Computed values

Q: What does PBEsol ΔSCF on r2SCAN+rVV10 geometries give for a surface N atom (bonded to 2 H and Si; accepting an H bond from N, donating an H bond to N; 1.0 Å below the surface's top heavy atom; one of 5 alike) of amorphous Si₃N₄ with areal densities of 4.3 × 10¹⁴ NH₂/cm² and 4.3 × 10¹⁴ NH/cm² (remark: its lab check passed, but had no case like this; one small patch, and a learned potential made the glass; the surface is metastable, as it has a lower form)?
A: The N 1s binding energy (referenced to the vacuum level, calibrated to one measured line) is 402.52 eV and the N 1s BE shift from the substrate signal is 1.36 eV.